Formula & Symmetry & Method & Optical dielectric constant (real part, 633 nm) & Absorptive part ε$_2$ of the complex permittivity for 633 nm light \\
\hline
Pt$_2$LaSrP$_2$ & P6$_3$/mmc & r²SCAN & 2.2 & 7.4 \\
AgYSb$_2$ & P4/nmm & r²SCAN & 5.4 & 15 \\